DFT results

With r2SCAN+rVV10, we obtain for CsIBr2 (Pnma) a magnetic moment per atom of 0.0 μ_B/atom.